First-principles data

1T-palladium diselenide by SCAN+rVV10 -> average DOS within approximately ±0.2 eV of the Fermi level 0.360 states/eV per atom, average band velocity magnitude at EF 5.261 10⁵ m/s